ZnHgWO4 in Cc / DFT (r2SCAN) / enthalpy of formation: -1.73 eV atom⁻¹
Sr2SnS4 in Ama2 / MACE-MPA-0 (machine-learned potential) / enthalpy of formation: -1.41 eV atom⁻¹
CdTaI<sub>4</sub> in C2/m, #12 / r2SCAN+D3(BJ) / enthalpy of formation: -0.53 eV atom⁻¹
Ga<sub>4</sub>AsPSb<sub>2</sub> in I-4, #82 / DFT-PBEsol / enthalpy of formation: -0.22 eV atom⁻¹
Ru2C in Pnnm / OFR2 / enthalpy of formation: 0.28 eV atom⁻¹
InAgPt<sub>2</sub> in P4/mmm, #123 / hybrid DFT (HSE06) / enthalpy of formation: -0.44 eV atom⁻¹
BiCsFr<sub>2</sub>H<sub>2</sub>F<sub>4</sub> in I4/mmm, #139 / DFT (r2SCAN) / enthalpy of formation: -1.82 eV atom⁻¹
Pb<sub>3</sub>Ge<sub>5</sub> in Pmm2, #25 / hybrid DFT (HSE06) / enthalpy of formation: 0.22 eV atom⁻¹
BaSiF in R-3m, #166 / SevenNet-l3i5 (machine-learned potential) / enthalpy of formation: -2.06 eV atom⁻¹
PtW<sub>2</sub>Ti in Ama2, #40 / hybrid DFT (HSE06) / enthalpy of formation: -0.28 eV atom⁻¹
CdRhF6 in R-3 / hybrid DFT (HSE06) / enthalpy of formation: -1.93 eV atom⁻¹
Sc2InS in R-3m / SOGGA / enthalpy of formation: -1.24 eV atom⁻¹
CuV in Pm-3m, #221 / DFT (r2SCAN) / enthalpy of formation: 0.29 eV atom⁻¹
Au<sub>2</sub>RhSc in I4/mmm, #139 / DFT (LDA) / enthalpy of formation: -0.68 eV atom⁻¹
Ru<sub>3</sub>As<sub>7</sub>P<sub>5</sub> in P1, #1 / DFT (LDA) (remark: doubtful: it includes the strain energy of another functional's geometry) / enthalpy of formation: -0.29 eV atom⁻¹
Ba<sub>4</sub>AsSbBr<sub>2</sub> in P2/m, #10 / r2SCAN+D4 (remark: doubtful: it includes the strain energy of another functional's geometry) / enthalpy of formation: -1.90 eV atom⁻¹
AgNCO in Cmcm / SCAN+rVV10 (remark: doubtful: it relaxed to a cell whose proportions differ from the given one's by over 8%) / enthalpy of formation: 0.36 eV atom⁻¹
Ba2Zn2SiAl in P-6m2 / PBEsol+D3 / enthalpy of formation: -0.23 eV atom⁻¹
Al4NP2As in Cm / MACE-MPA-0 (machine-learned potential) / enthalpy of formation: -0.65 eV atom⁻¹
KAgZn3O4 in Cm / SOGGA (remark: doubtful: it includes the strain energy of another functional's geometry) / enthalpy of formation: -1.12 eV atom⁻¹
Ge3Te4 in R-3m / optB86b-vdW (remark: doubtful: it includes the strain energy of another functional's geometry) / enthalpy of formation: -0.09 eV atom⁻¹
In<sub>3</sub>CuLa in I4mm, #107 / PET-MAD-S 1.6 (machine-learned potential) / enthalpy of formation: -0.48 eV atom⁻¹
ZnBe<sub>3</sub>Se<sub>4</sub> in P-43m, #215 / DFT (r2SCAN) / enthalpy of formation: -0.89 eV atom⁻¹
YHfAg4 in Cmmm / optB88-vdW (remark: doubtful: it includes the strain energy of another functional's geometry) / enthalpy of formation: -0.19 eV atom⁻¹